Compound & Space group & System & expt. & Method & Remark & Result \\
\hline
AuGaSeTe & P3m1 & at 2 GPa & - & PBE & - & cell parameter a 4.316 Å; c 6.922 Å; mass density 7.039 g cm⁻³; average nearest-neighbor distance ⟨d$_{NN}$⟩ 2.525 Å \\
Sn$_3$PbS$_2$Se$_2$ & - & two-dimensional (2D) nanosheet, -1.5% biaxial strain in its plane & - & optB88-vdW & doubtful & electron affinity (EA) 3.25 eV \\
ordered InSe$_{0.5}$S$_{0.5}$ & R3m, rhombohedral & - & - & PBE+D3(BJ) & - & cell parameter a 3.949 Å; c 24.43 Å; mass density 5.144 g cm⁻³; average nearest-neighbor distance ⟨d$_{NN}$⟩ 2.592 Å; shortest S–neighbor distance in the first coordination shell 2.550 Å; longest S bond length in the first coordination shell 2.550 Å \\
Ta2O5 & Cmmm & - & Ta2O5 (phase not stated): formation enthalpy -489 kcal/mol (298 K) & r2SCAN & doubtful: it includes the strain energy of another functional's geometry & formation energy per atom -3.10 eV per atom \\